Simulation summary

| crystal | space group | system | theory | remark | result |
|---|---|---|---|---|---|
| a-SiO2 with 4.1 surface OH sites per nm² | - | band of the O-H stretch of weakly hydrogen-bonded OH bonded to Hf and Si (one mode per cell) at the reacting site after the step (O)2HfCl2* + H2O → (O)2HfCl(OH)* + HCl (earlier: HfCl4 binds at O-H and loses Cl as HCl, then the grafted group loses Cl as HCl to another O-H), 1.5 nm² per periodic cell | DFT-PBEsol | such values missed their lab check in r2SCAN+rVV10; one small patch, and a learned potential made the glass; the product may have lower forms | vibrational frequency in the harmonic approximation 3453 cm⁻¹ |
| rock-salt-structured CaO with Ca-site Sr substitution (2 in 16 f.u.) | - | 1 SQS cell, stress = 0 | DFT (LDA) | not checked against measurements | mixing energy relative to 0.875 rock-salt CaO + 0.125 rock-salt SrO 32.0 meV per formula unit |
| surface step Pt(CH2CHCH2)* + O* → Pt(CH2CHCH)* + OH* on the (111) face of platinum | - | - | r2SCAN+rVV10//rev-vdW-DF2 | the same calculation in rev-vdW-DF2 missed its lab check | transition-state energy relative to the separately adsorbed reactants 1.54 eV |
| orthorhombic CaSi (calcium monosilicide) | Cmcm | O_i–V_Ca complex | RPBE | not checked against measurements; only metastable, as the same atoms are lower as a pair | E_f − E_f,min for O sites, Ca-rich limit bounded by zero native defect formation energy 3.02 eV; E_f − E_f,min for O sites, Si-rich limit bounded by zero native defect formation energy 0.40 eV; formation energy relative to the most stable O site, at the midpoint of the chemical potential range 1.52 eV |
| MgZnO2 (Pmc21) with Ce on 12.5% of the Zn sites (2.6×10²¹ cm⁻³) | - | ordered alloy, periodic array of neutral dopants, at the undoped r2SCAN lattice, no spin-orbit coupling | HSE06 on r2SCAN geometries | not checked against measurements | calculated mean energy of the majority-spin Ce f level in the gap (above the valence band edge) 2.63 eV; calculated bottom of the majority-spin Ce f level in the gap (above the valence band edge) 2.62 eV; calculated top of the majority-spin Ce f level in the gap (above the valence band edge) 2.63 eV; filling of the majority-spin Ce f level in the gap 100 %; share on Ce of the majority-spin Ce f level in the gap 99 % |
| a-InZnO (In:Zn = 1:3) | - | O atom (neighbours Zn at 1.97 Å (which has 4 O), Zn at 2.02 Å (4 O), Zn at 2.04 Å (4 O), In at 2.22 Å (6 O)), quenched, defect-free, sample ID 5 | DFT-r2SCAN | not checked against measurements; a learned potential made the glass | initial-state contribution to the O 1s binding energy shift from the average over O atoms in the defect-free film 0.42 eV |
| organosilicate glass (SiCOH) with one methyl group to each Si (modelled as Si22C22O33H66) | - | reaction Si-O + H2S → Si-SH + H-O of one molecule with one Si-O bond, at one 1.63 Å bond picked for a low transition state, with the attacked Si bonded to 3 O and 1 C, and the leaving O to 2 Si at an angle of 132° to the bond | r2SCAN+rVV10 | this method missed its lab check on reaction energies; the glass is a bond-switching model | E(product) − E(empty glass) − E(free molecule) 0.62 eV |
| bixbyite In2O3 | Ia-3 | Ag on In's site, charge -1, spin 1/2, on the In site with 6 O at a mean 2.19 Å, about C2 symmetry, nucleus: In with 6 O at 2.15 to 2.23 Å, 3.34 Å from the atom with the most spin, mean of 2 alike | DD-PBE0 on HSE06 geometries | - | CQ(¹¹⁵In) -101 MHz; spin density integrated over the atom's Voronoi cell -0.002 electrons |
| hexagonal Ru (ruthenium) | P6_3/mmc | (0001) cleavage through a layer of substitutional Co on Ru sites, cobalt sheet concentration 3.95/nm², equivalent to 1 in every 4 primitive planar cells, neutral supercell, split at an interlayer distance of 2.13 Å | PBEsol on rescaled r2SCAN geometries | the same calculation in r2SCAN missed its lab check; may be of another magnetic state | relaxed ΔW_sep per Co atom (bulk-to-surface E_seg, negative if embrittling) -0.22 eV; relative shift of the relaxed separation work from the pure-crystal value -2.3 % |
| otherwise hydrogen-covered silicon (110) face | - | band of the Si-H stretch of SiH bonded to three Si (one mode per cell) beside the reacting site before the step SbH3(g) → SbH2* + H* (at two bonded surface atoms (bare Si and bare Si)), 1.3 nm² per periodic cell | DFT-PBEsol | not checked against measurements | infrared intensity I⊥ (per cell, field perpendicular to the surface plane) 6.1 km/mol |
| HfO2 | Pca21 | F on O's site next to N on O's site, charge +1, spin 1/2, on the O site with 3 Hf at a mean 2.10 Å and the O site with 3 Hf at a mean 2.10 Å, about C1 symmetry, nucleus: Hf with 1 N at 2.10 Å and 6 O at 2.13 to 2.22 Å, 2.1 Å from the atom with the most spin | DD-PBE0 on HSE06 geometries | the electron may be partly the host's own; the isotropic part lacks core polarization | Hf-177 isotropic HFCC -23.9 MHz; ¹⁷⁷Hf dipolar HFC A_dip (A∥ = A_iso + 2A_dip) 0.66 MHz |
| [RuBr2(H2O)4]⁺ in aqueous solution | - | oct., spin mult. 2 | ωB97M-V/SMD//B3LYP-D4 with 12 explicit outer waters | - | net IAO charge on the outer-sphere waters 0.60 e |